compound; system; theory; remark; energy change on moving the solute from a substitutional site in bulk CuAl2 to the most stable segregation site [eV]
substitutional Si on the Cu sublattice at the Σ5 (310)/[001] STGB in θ-CuAl2; solute coverage of one atom per 0.91 nm²; PBEsol; not checked against measurements; 0.02